DFT results

We ran SevenNet-l3i5 (machine-learned potential) on PbZnSSe (R3m) (remark: doubtful: it relaxed to a cell whose proportions differ from the given one's by over 8%) and found that its volume per atom is 26 Å^3/atom.
When rock-salt TiN (Fm-3m) (-1% uniaxial strain along [001]) is calculated with SevenNet-l3i5 (machine-learned potential), the total energy per atom referenced to zero strain is 1.266 meV atom⁻¹ and the σ (uniaxial, tension positive) is -4.299 GPa.
We ran MACE-MPA-0 (machine-learned potential) on ordered In0.5Al1.5O3 (Cm) and found that its volume per atom is 11 Å^3/atom.
We ran PBE on Zn2Cd2SeTe3 (R3m) (-3.6% biaxial strain in the (0001) plane) and found that its lattice strain perpendicular to the (0001) planes is 2.513 %.
We ran PBEsol on BaSrMgTeO6 (F-43m) (remark: without LO-TO splitting) and found that its highest optical phonon frequency at Γ is 747 cm⁻¹.
When a 2D slab of TiSnF8 (-2% in-plane biaxial strain) is calculated with LAK, the calculated E_gap is 4.5 eV.
We ran LDA on GaAlBAs3 (P3m1) and found that its volume per atom is 19 Å^3/atom.
We ran rev-vdW-DF2 on ordered Hf0.25Zr0.25Ti0.5Se2 (P3m1) (+2% equibiaxial strain in (0001)) and found that its density of states within about 0.4 eV of the Fermi energy is 0.346 states/eV per atom, its total energy per atom referenced to zero strain is 6.606 meV atom⁻¹ and its mean in-plane stress σ_∥ (positive = tensile) is 2.323 GPa.
We ran TPSS on cubic CsGeI3 and found that its hole conductivity effective mass (directional harmonic mean) is 0.067 m_e.
When Ga5AlN5As (Cm) is calculated with PBEsol, the density of states within about 0.4 eV of the Fermi energy is 0.048 states/eV per atom.
We ran PET-OMat-S (machine-learned potential) on ordered Ga0.5Al0.5As0.5Sb0.5 (R3m) (+0.8% equibiaxial strain in (0001)) and found that its total energy per atom referenced to zero strain is 1.140 meV atom⁻¹ and its mean in-plane stress σ_∥ (positive = tensile) is 0.845 GPa.
We ran PBE on PbPd3S4 (Pmmm) and found that its volume per atom is 22 Å^3/atom.